DFT results

Calculations on a Ge interstitial defect in molybdenum hemicarbide (Mo$_{2}$C) (Pbcn, No. 60) with optB86b-vdW on r2SCAN geometries (remark: not checked against measurements) yield a dissolution energy of Ge, referenced to bulk Ge of 4.71 eV. Calculations on a defect pair of Se on a lattice site and Zn on a lattice site in elemental silicon-I (overall spin moment 1 μB when the defect charge is +1, 0 μB when it is 0) with DD-r2SCAN (remark: from an extrapolated curve; such values missed their lab check) yield a reorganization energy in charge state +1, from the optimized geometry of charge state 0 of 0.09 eV and a Huang–Rhys factor in charge state +1, starting from the geometry of charge state 0 of 3.9. Calculations on AbC AcB-stacked ZrSSe on ZrS$_{2}$, with ZrSSe ordered Se-Zr-S from the bottom (stacking written from the bottom layer up, anion sites capitalized, lattice mismatch fully accommodated by strain) with optB86b-vdW (remark: not checked against measurements) yield a potential step ΔV (upper minus lower vacuum) of 80.2 mV, a rigid-layer shear mode frequency of 16.2 cm⁻¹ and an interlayer breathing frequency ω$_{LB}$ in the rigid-layer model of 37.6 cm⁻¹. Calculations on the reaction Pb* + F* + HCOOH(g) → Pb(HCOO)* + HF(g) at a top Pb atom (originally bonded to 7 F) on β-PbF$_{2}$ (111) surface (simulation cell with a 1.35 nm² cross-section parallel to the surface) with ωB97M-V//r2SCAN+rVV10 (remark: not checked against measurements; may include a rearrangement of the surface) yield a reaction energy of the ligand's uptake of -0.07 eV. Calculations on an O atom (bonded to 1 In, 1 Ga and 1 Zn; 3.31 Å from the defect) at interstitial H (charge -1; as a hydroxyl; nearest metals Ga at 2.3 Å, Ga at 2.4 Å, In at 2.5 Å, Ga at 2.6 Å and In at 2.9 Å) in amorphous In-Ga-Zn oxide (In:Ga:Zn = 1:2:1) with HSE06 on r2SCAN geometries (remark: such values missed their lab check; a learned potential made the glass; metals trap two of the electrons, and in HSE06 such forms are almost never as stable as charge +1; includes a lasting rearrangement of the glass) yield a C_Q (e²qQ/h) of ¹⁷O of 5.12 MHz. With rev-vdW-DF2, we obtain for a single Zn adatom on bare β-Si3N4(0001) (unreacted with the surface) (remark: the same calculation in r2SCAN+rVV10 missed its lab check; the intact adatom is only metastable; the surface is metastable, as it has a lower form) a binding energy relative to the free atom (positive = bound) of 1.40 eV. Calculations on gaseous Zr(SiMe3)(OMe)3 (name: trimethoxo(trimethylsilyl)zirconium) with ωB97M-V//ωB97X-D3(BJ) (remark: the ion is at best metastable) yield a Zr 4d character of the added electron's orbital in the geometry-optimised anion of 70 %, a Zr 5s character of the added electron's orbital in the geometry-optimised anion of 14 %, an O 2p character of the added electron's orbital in the geometry-optimised anion of 4 %, a fraction of the excess-electron orbital not spanned by the occupied free-atom shells at the anion equilibrium geometry of 5 % and an RMS orbital radius of the additional electron in the relaxed negative ion of 1.9 angstrom. With r2SCAN ΔSCF, we obtain for an O atom (neighbours Ga at 1.92 Å (which has 5 O), Ga at 1.94 Å (3 O), Zn at 2.02 Å (4 O), Zn at 2.05 Å (4 O); 2.94 Å from the defect) at an O vacancy holding one H (charge +1; as H on metal; the missing O was bonded to 2 Ga and 2 Zn; nearest metals Ga at 2.2 Å, Zn at 2.4 Å, Ga at 2.4 Å, Zn at 2.6 Å and Ga at 3.5 Å) in amorphous Ga-Zn mixed oxide with a molar Ga-to-Zn ratio of 2:1 (remark: not checked against measurements; a learned potential made the glass; without the cell's charged background, about 0.2 eV higher per unit of positive charge) an O 1s core-level shift (CLS) from the mean O binding energy in the pristine film of 0.00 eV. With r2SCAN+rVV10, we obtain for the etch reaction HfF4(s) + 4 CF3COOH(g) → Hf(CF3COO)4(g) + 4 HF(g) of bulk HfF4 (C2/c) a total reaction energy per atom removed of 3.35 eV. Calculations on GaN:Bi (P63mc, [Bi] = 2.7×10²¹ cm⁻³, 6.25% of N sites) (neutral dopants arranged periodically, fixed undoped r2SCAN cell, without spin-orbit interaction) with HSE06 on r2SCAN geometries (remark: this method missed its lab check; other states lie between the host-like edges) yield a calculated doping-induced change in the separation of the host-like conduction and valence band edges of 0.060 eV. Calculations on a C atom (in C2H5Zn; bonded to 2 H, C and Zn) of reacted ZnEt2 (split into C2H5ClZn (with Cl from the slab, on Cl) and C2H5 (on Ge)) on Si$_{0.5}$Ge$_{0.5}$(100)-(2×1) slab whose dimer atoms each carry one Cl (adsorbed at a surface density of 0.82 × 10¹⁴ per cm²) with r2SCAN+rVV10 (remark: one random arrangement of the alloy; other products may be lower) yield a d(C–H) of 1.09 angstrom, a bond length d(C-C) of 1.53 angstrom, a d(C–Zn) of 1.93 angstrom and a height along the surface normal, measured from the adsorbate-free slab's topmost heavy atom of 2.8 angstrom. Calculations on Ti-doped Ge (Fd-3m, 3.4×10²⁰ cm⁻³, 0.781 at.% substitutional Ti) (neutral dopants on a regular lattice, r2SCAN cell of the dopant-free crystal, SOC off, L valley used for the CBM) with r2SCAN meta-GGA (remark: not checked against measurements) yield an impurity scattering potential for electrons (rms matrix element times cell volume) at q = 0.96 Å⁻¹ and 0.02 eV from the conduction band edge of 88 eV Å³.